TiMoAl [P6₃/mmc, no. 194]; rev-vdW-DF2; electronic DOS in a window of about ±0.2 eV centered on the Fermi energy 0.579 states/eV per atom